{"compound": "silica", "space_group": "I-42d, #122", "system": "conduction-band electrons", "method": "r²SCAN + spin-orbit coupling", "S (900 K, doping 1e+18 cm⁻³) [μV/K]": -560, "S (900 K, doping 1e+19 cm⁻³) [μV/K]": -362, "S (900 K, doping 1e+20 cm⁻³) [μV/K]": -176}
{"compound": "Sn2Sb2Te4S", "space_group": "P-3m1, #164", "method": "HSE06 + spin-orbit coupling", "ni(300 K) [cm⁻³]": 6.5e+16, "ni(600 K) [cm⁻³]": 1.1e+18, "ni(900 K) [cm⁻³]": 6.5e+18}
{"compound": "monoclinic niobium ditelluride", "space_group": "C2/m, #12", "system": "at T = 600 K", "method": "r²SCAN+rVV10", "median group speed of heat-carrying modes in the direction of poorest heat conduction [km s⁻¹]": 1.0, "median relaxation time of heat-carrying phonons along the lowest-κ direction [ps]": 22}
{"compound": "MgCaLiSiN3", "space_group": "C2/m, #12", "method": "r2SCAN", "calculated minimum direct band gap [eV]": 3.77}
{"compound": "MnSiO3", "space_group": "P21/c", "method": "r²SCAN+U", "orientation-averaged linear expansion coefficient α(300 K) [×10⁻⁶ K⁻¹]": 9.0, "linear thermal expansivity α averaged over the range 300–1000 K [×10⁻⁶ K⁻¹]": 10.1, "full-QHA average linear expansion coefficient α at 300 K [×10⁻⁶ K⁻¹]": 9.4, "mode-averaged Grüneisen parameter ⟨γ⟩ at T = 300 K": 0.74, "rate of pressure rise with temperature at constant volume at 300 K [MPa/K]": 1.8, "ZPE-induced relative change in equilibrium volume [% of volume]": 0.68}
{"compound": "Hg2KO2I", "space_group": "P6222, #180", "method": "r²SCAN+rVV10", "E_above_hull [meV atom⁻¹]": 0.0, "atomization energy per atom [eV/atom]": 2.47, "density [g/cm3]": 6.81, "formation energy with SOC [eV/atom]": -0.876}
{"compound": "orthorhombic calcium hafnate", "system": "p-type transport", "method": "r²SCAN + spin-orbit coupling", "S (300 K, doping 1e+18 cm⁻³) [μV/K]": 605, "S (300 K, doping 1e+19 cm⁻³) [μV/K]": 409, "S (300 K, doping 1e+20 cm⁻³) [μV/K]": 229, "S (300 K, doping 1e+21 cm⁻³) [μV/K]": 100}
{"compound": "Ca(N3)2", "space_group": "Fddd", "system": "electrons", "method": "r²SCAN + spin-orbit coupling", "S (600 K, doping 1e+18 cm⁻³) [μV/K]": -594, "S (600 K, doping 1e+19 cm⁻³) [μV/K]": -397, "S (600 K, doping 1e+20 cm⁻³) [μV/K]": -211, "S (600 K, doping 1e+21 cm⁻³) [μV/K]": -92}